monoclinic ordered Ga0.25Al0.75 (100) (space group P2_1/m), film thickness 6.6 Å by GGA-PBE => surface energy 0.6 J/m2
trigonal MnNbAs2 (10-10) (space group P-3m1), film thickness 9.3 Å by GGA-PBE => surface energy 1.0 J/m2
monoclinic In4B2P3As3 (space group Cm) by DFT-LDA => volume 21 Å³/atom
monoclinic ZrO2 (space group P21/c), (001) surface, 10.4 Å film by GGA-PBEsol => ionization energy 7.1 eV